Simulation summary

* C6H8CaO7 (space group C2/m): r2SCAN+rVV10 (remark: elastically unstable) elastic constant (C44) -1.7 GPa, elastic constant (C55) 20.5 GPa, elastic constant (C66) 25.6 GPa, elastic constant (C15) 19.4 GPa, elastic constant (C25) 2.3 GPa, elastic constant (C35) 17.0 GPa
* Co3TeO8 (space group P63mc): r2SCAN+U elastic constant (C11) 285 GPa, elastic constant (C12) 93.2 GPa, elastic constant (C13) 87.4 GPa, elastic constant (C33) 252 GPa, elastic constant (C44) 87.8 GPa